First-principles data

Calculations on Ta4AlC3 (P63/mmc) (r2SCAN structure) with HSE06 + Boltzmann transport with a constant mean free path (remark: the same calculation in r2SCAN missed its lab check) yield an apparent carrier density 1/(e·abs(⟨R_H⟩)) at 295 K of 0.915 ×10²² cm⁻³ and a Hall mobility at 295 K normalized to a 1 nm mean free path of 3.80 cm²/Vs. Calculations on L12 ZrRh3 (r2SCAN structure) with LAK + Boltzmann transport with a constant mean free path (remark: the same calculation in r2SCAN missed its lab check) yield an apparent carrier density 1/(e·abs(⟨R_H⟩)) at 295 K of 5.81 ×10²² cm⁻³ and a Hall mobility at 295 K normalized to a 1 nm mean free path of 1.45 cm²/Vs. Calculations on Li2Tl (Cmcm) (r2SCAN structure, axes a < c < b) with LAK + Boltzmann transport with a constant mean free path (remark: the same calculation in r2SCAN missed its lab check) yield an apparent carrier density 1/(e·abs(⟨R_H⟩)) at 295 K of 3.38 ×10²² cm⁻³ and a Hall mobility at 295 K normalized to a 1 nm mean free path of 1.28 cm²/Vs. Calculations on Ca3Pd (Pnma) (r2SCAN structure, axes c < a < b) with PBEsol + Boltzmann transport with a constant mean free path (remark: the same calculation in r2SCAN missed its lab check; the mean Hall coefficient's sign depends on the scattering that is assumed) yield an apparent carrier density 1/(e·abs(⟨R_H⟩)) at 295 K of 1.53 ×10²² cm⁻³ and a Hall mobility at 295 K normalized to a 1 nm mean free path of 1.37 cm²/Vs. With HSE06 + Boltzmann transport with a constant mean free path, we obtain for Zr3Au2Al (Fd-3m) (r2SCAN structure) (remark: the same calculation in r2SCAN missed its lab check) an apparent carrier density 1/(e·abs(⟨R_H⟩)) at 295 K of 0.727 ×10²² cm⁻³ and a Hall mobility at 295 K normalized to a 1 nm mean free path of 2.63 cm²/Vs. With PBEsol + Boltzmann transport with a constant mean free path, we obtain for ZrIn3 (I4/mmm) (r2SCAN structure) (remark: the same calculation in r2SCAN missed its lab check; so anisotropic that a polycrystal's value can lie far from the mean) an apparent carrier density 1/(e·abs(⟨R_H⟩)) at 295 K of 4.63 ×10²² cm⁻³ and a Hall mobility at 295 K normalized to a 1 nm mean free path of 0.614 cm²/Vs. Calculations on Na2PdH2 (I4/mmm) (r2SCAN structure) with HSE06 + Boltzmann transport with a constant mean free path (remark: the same calculation in r2SCAN missed its lab check; so anisotropic that a polycrystal's value can lie far from the mean) yield an apparent carrier density 1/(e·abs(⟨R_H⟩)) at 295 K of 0.0447 ×10²² cm⁻³ and a Hall mobility at 295 K normalized to a 1 nm mean free path of 13.1 cm²/Vs. With HSE06 + Boltzmann transport with a constant mean free path, we obtain for BaAlGe (P-6m2) (r2SCAN structure) (remark: the same calculation in r2SCAN missed its lab check; the lattice has imaginary phonons at 295 K in one or more functionals; so anisotropic that a polycrystal's value can lie far from the mean) an apparent carrier density 1/(e·abs(⟨R_H⟩)) at 295 K of 8.35 ×10²² cm⁻³ and a Hall mobility at 295 K normalized to a 1 nm mean free path of 0.331 cm²/Vs. With r2SCAN + SOC + Boltzmann transport with a constant mean free path, we obtain for RhGa3 (Cmcm) (r2SCAN structure, axes a < c < b) (remark: the same calculation in r2SCAN missed its lab check) an apparent carrier density 1/(e·abs(⟨R_H⟩)) at 295 K of 2.77 ×10²² cm⁻³ and a Hall mobility at 295 K normalized to a 1 nm mean free path of 1.39 cm²/Vs. Calculations on Zr5Sb3Se (P63/mcm) (r2SCAN structure) with r2SCAN + SOC + Boltzmann transport with a constant mean free path (remark: the same calculation in r2SCAN missed its lab check) yield an apparent carrier density 1/(e·abs(⟨R_H⟩)) at 295 K of 2.82 ×10²² cm⁻³ and a Hall mobility at 295 K normalized to a 1 nm mean free path of 1.03 cm²/Vs. Calculations on L10 TiGa (r2SCAN structure) with r2SCAN + SOC + Boltzmann transport with a constant mean free path (remark: the same calculation in r2SCAN missed its lab check) yield an apparent carrier density 1/(e·abs(⟨R_H⟩)) at 295 K of 18.6 ×10²² cm⁻³ and a Hall mobility at 295 K normalized to a 1 nm mean free path of 0.340 cm²/Vs. Calculations on KHg2-type SrAl2 (r2SCAN structure, axes a < c < b) with r2SCAN + SOC + Boltzmann transport with a constant mean free path (remark: the same calculation in r2SCAN missed its lab check; so anisotropic that a polycrystal's value can lie far from the mean) yield an apparent carrier density 1/(e·abs(⟨R_H⟩)) at 295 K of 1.59 ×10²² cm⁻³ and a Hall mobility at 295 K normalized to a 1 nm mean free path of 0.733 cm²/Vs. With PBEsol + Boltzmann transport with a constant mean free path, we obtain for Hf2Pt3 (I4/mmm) (r2SCAN structure) (remark: the same calculation in r2SCAN missed its lab check; the lattice has imaginary phonons at 295 K in one or more functionals) an apparent carrier density 1/(e·abs(⟨R_H⟩)) at 295 K of 8.60 ×10²² cm⁻³ and a Hall mobility at 295 K normalized to a 1 nm mean free path of 0.548 cm²/Vs. With r2SCAN + Boltzmann transport with a constant mean free path, we obtain for Pt5InAs (P4/mmm) (r2SCAN structure) (remark: this method missed its lab check; the bands' parts of the mean Hall coefficient nearly cancel, so unequal scattering could change even its sign) an apparent carrier density 1/(e·abs(⟨R_H⟩)) at 295 K of 1.76 ×10²² cm⁻³ and a Hall mobility at 295 K normalized to a 1 nm mean free path of 0.859 cm²/Vs. Calculations on BaPdSb2 (Cmcm) (r2SCAN structure, axes a < c < b) with LAK + Boltzmann transport with a constant mean free path (remark: the same calculation in r2SCAN missed its lab check; without dispersion, so weakly bound layers or chains may lie too far apart; so anisotropic that a polycrystal's value can lie far from the mean) yield an apparent carrier density 1/(e·abs(⟨R_H⟩)) at 295 K of 0.895 ×10²² cm⁻³ and a Hall mobility at 295 K normalized to a 1 nm mean free path of 2.42 cm²/Vs. With HSE06 + Boltzmann transport with a constant mean free path, we obtain for NiAs-type lanthanum monoiodide (r2SCAN structure) (remark: the same calculation in r2SCAN missed its lab check; the structure isn't fully relaxed; without dispersion, so weakly bound layers or chains may lie too far apart; so anisotropic that a polycrystal's value can lie far from the mean) an apparent carrier density 1/(e·abs(⟨R_H⟩)) at 295 K of 0.570 ×10²² cm⁻³ and a Hall mobility at 295 K normalized to a 1 nm mean free path of 2.55 cm²/Vs. With PBEsol + Boltzmann transport with a constant mean free path, we obtain for Rh4Pb5 (Fmmm) (r2SCAN structure, axes a < b < c) (remark: the same calculation in r2SCAN missed its lab check) an apparent carrier density 1/(e·abs(⟨R_H⟩)) at 295 K of 1.70 ×10²² cm⁻³ and a Hall mobility at 295 K normalized to a 1 nm mean free path of 1.38 cm²/Vs. With r2SCAN + SOC + Boltzmann transport with a constant mean free path, we obtain for Sr3Tl5 (Cmcm) (r2SCAN structure, axes b < a < c) (remark: the same calculation in r2SCAN missed its lab check) an apparent carrier density 1/(e·abs(⟨R_H⟩)) at 295 K of 1.77 ×10²² cm⁻³ and a Hall mobility at 295 K normalized to a 1 nm mean free path of 0.834 cm²/Vs. Calculations on Y3PbC (Pm-3m) (r2SCAN structure) with PBEsol + Boltzmann transport with a constant mean free path (remark: the same calculation in r2SCAN missed its lab check) yield an apparent carrier density 1/(e·abs(⟨R_H⟩)) at 295 K of 0.800 ×10²² cm⁻³ and a Hall mobility at 295 K normalized to a 1 nm mean free path of 3.55 cm²/Vs. Calculations on AgMo6S8 Chevrel phase (r2SCAN structure) with r2SCAN + Boltzmann transport with a constant mean free path (remark: this method missed its lab check; the bands' parts of the mean Hall coefficient nearly cancel, so unequal scattering could change even its sign) yield an apparent carrier density 1/(e·abs(⟨R_H⟩)) at 295 K of 21.7 ×10²² cm⁻³ and a Hall mobility at 295 K normalized to a 1 nm mean free path of 0.0846 cm²/Vs. Calculations on SrPtGe3 (I4mm) (r2SCAN structure) with PBEsol + Boltzmann transport with a constant mean free path (remark: the same calculation in r2SCAN missed its lab check) yield an apparent carrier density 1/(e·abs(⟨R_H⟩)) at 295 K of 3.56 ×10²² cm⁻³ and a Hall mobility at 295 K normalized to a 1 nm mean free path of 1.00 cm²/Vs. With PBEsol + Boltzmann transport with a constant mean free path, we obtain for CaHgSn (P63mc) (r2SCAN structure) (remark: the same calculation in r2SCAN missed its lab check; so anisotropic that a polycrystal's value can lie far from the mean) an apparent carrier density 1/(e·abs(⟨R_H⟩)) at 295 K of 0.168 ×10²² cm⁻³ and a Hall mobility at 295 K normalized to a 1 nm mean free path of 6.21 cm²/Vs. With r2SCAN + SOC + Boltzmann transport with a constant mean free path, we obtain for Li2AgPb (F-43m) (r2SCAN structure) (remark: the same calculation in r2SCAN missed its lab check) an apparent carrier density 1/(e·abs(⟨R_H⟩)) at 295 K of 2.06 ×10²² cm⁻³ and a Hall mobility at 295 K normalized to a 1 nm mean free path of 2.10 cm²/Vs. Calculations on NbRh (P2/m) (r2SCAN structure, axes b < a < c) with PBEsol + Boltzmann transport with a constant mean free path (remark: the same calculation in r2SCAN missed its lab check; the lattice has imaginary phonons at 295 K in one or more functionals) yield an apparent carrier density 1/(e·abs(⟨R_H⟩)) at 295 K of 10.9 ×10²² cm⁻³ and a Hall mobility at 295 K normalized to a 1 nm mean free path of 0.739 cm²/Vs. With PBEsol + Boltzmann transport with a constant mean free path, we obtain for beta-ZrNiH (Cmcm) (r2SCAN structure, axes a < c < b) (remark: the same calculation in r2SCAN missed its lab check; so anisotropic that a polycrystal's value can lie far from the mean) an apparent carrier density 1/(e·abs(⟨R_H⟩)) at 295 K of 7.84 ×10²² cm⁻³ and a Hall mobility at 295 K normalized to a 1 nm mean free path of 0.763 cm²/Vs. Calculations on cubic Laves phase LaIr2 (r2SCAN structure) with r2SCAN + Boltzmann transport with a constant mean free path (remark: this method missed its lab check; the bands' parts of the mean Hall coefficient nearly cancel, so unequal scattering could change even its sign) yield an apparent carrier density 1/(e·abs(⟨R_H⟩)) at 295 K of 2.02 ×10²² cm⁻³ and a Hall mobility at 295 K normalized to a 1 nm mean free path of 0.994 cm²/Vs. With r2SCAN + Boltzmann transport with a constant mean free path, we obtain for Ba3Rh4Ge16 (I4/mmm) (r2SCAN structure) (remark: this method missed its lab check; the bands' parts of the mean Hall coefficient nearly cancel, so unequal scattering could change even its sign) an apparent carrier density 1/(e·abs(⟨R_H⟩)) at 295 K of 5.42 ×10²² cm⁻³ and a Hall mobility at 295 K normalized to a 1 nm mean free path of 0.525 cm²/Vs. With PBEsol + Boltzmann transport with a constant mean free path, we obtain for La2Zn17 (R-3m) (r2SCAN structure) (remark: the same calculation in r2SCAN missed its lab check) an apparent carrier density 1/(e·abs(⟨R_H⟩)) at 295 K of 1.74 ×10²² cm⁻³ and a Hall mobility at 295 K normalized to a 1 nm mean free path of 1.66 cm²/Vs. Calculations on Pt2CdZn (P4/mmm) (r2SCAN structure) with LAK + Boltzmann transport with a constant mean free path (remark: the same calculation in r2SCAN missed its lab check) yield an apparent carrier density 1/(e·abs(⟨R_H⟩)) at 295 K of 4.36 ×10²² cm⁻³ and a Hall mobility at 295 K normalized to a 1 nm mean free path of 1.24 cm²/Vs. With LAK + Boltzmann transport with a constant mean free path, we obtain for LuPd2Si (Pnma) (r2SCAN structure, axes c < b < a) (remark: the same calculation in r2SCAN missed its lab check; so anisotropic that a polycrystal's value can lie far from the mean) an apparent carrier density 1/(e·abs(⟨R_H⟩)) at 295 K of 1.68 ×10²² cm⁻³ and a Hall mobility at 295 K normalized to a 1 nm mean free path of 1.31 cm²/Vs. Calculations on Hf2Al (I4/mcm) (r2SCAN structure) with PBEsol + Boltzmann transport with a constant mean free path (remark: the same calculation in r2SCAN missed its lab check; so anisotropic that a polycrystal's value can lie far from the mean) yield an apparent carrier density 1/(e·abs(⟨R_H⟩)) at 295 K of 2.79 ×10²² cm⁻³ and a Hall mobility at 295 K normalized to a 1 nm mean free path of 1.72 cm²/Vs. With HSE06 + Boltzmann transport with a constant mean free path, we obtain for LaRuSi (P4/nmm) (r2SCAN structure) (remark: the same calculation in r2SCAN missed its lab check) an apparent carrier density 1/(e·abs(⟨R_H⟩)) at 295 K of 3.43 ×10²² cm⁻³ and a Hall mobility at 295 K normalized to a 1 nm mean free path of 1.15 cm²/Vs.